Calculated properties

| Formula | Space group | Case | Functional | Remark | Result |
|---|---|---|---|---|---|
| an extra Pd atom in amorphous HfO2 | - | charge +1, mean over cells' lowest sites | r²SCAN | this method missed its lab check; a learned potential made the glass | shortest Pd–X distance (X = any atom) 2.17 Å |
| Si | Fd-3m | Pd on an interstitial site at the Shockley partial with a 30° angle between Burgers vector and dislocation line, Burgers vector 1/6⟨112⟩, line along ⟨110⟩, glide plane (111), core structure: glide set, with its core atoms paired along the line, one defect per 15.4 Å of line | r²SCAN | - | shortest interatomic distance from Pd in the bulk crystal (charge state 0) 2.46 Å; Löwdin atomic charge on Pd in the bulk (q = 0) 0.43 e; bulk defect relaxation volume (q = 0) 7.8 Å^3 |